Simulation summary

Bi3InSe3Te3 [R3m] was studied in PET-MAD-S 1.6+D3(BJ) (machine-learned potential), where its formation energy equals -0.4 eV/atom. Within PET-MAD-S 1.6 (machine-learned potential), Sn2SiN4 [P21/m, #11] is found to have a v_L (polycrystal) of 6.465 km s⁻¹, a S-wave velocity of the polycrystalline material of 2.993 km s⁻¹ and an elastic Debye temperature θ_D of 412.1 K. barium titanium selenide [P4mm, #99] was studied in AM05, where its average DOS within approximately ±0.2 eV of the Fermi level equals 0.259 states/eV per atom. SnLi2GeAs2 [P1, #1] was studied in MACE-MPA-0 (machine-learned potential), where its G_VRH equals 8.27 GPa, its isotropic Young's modulus in the Voigt–Reuss–Hill (VRH) scheme equals 22.58 GPa, its ν_VRH equals 0.365, its v_L (polycrystal) equals 2.873 km s⁻¹, its S-wave velocity of the polycrystalline material equals 1.324 km s⁻¹ and its elastic Debye temperature θ_D equals 161.4 K. CsGeTeS2 [P1, #1] was studied in r2SCAN+SOC, where its cell volume per atom equals 36 Å³/atom. Pb5S3Te2 [C2/m] was studied in AK13, where its calculated band gap equals 1.6 eV. ruthenium monosilicide [R-3m, #166] was studied in LDA, where its cell volume per atom equals 12 Å³/atom. AuAlO2 [Pna21] was studied in r2SCAN, where its CBM effective mass equals 0.98 m_e.